* NbWAl6 [C2/m]: DFT-PBEsol density of states within about 0.2 eV of the Fermi level 0.431 states/eV per atom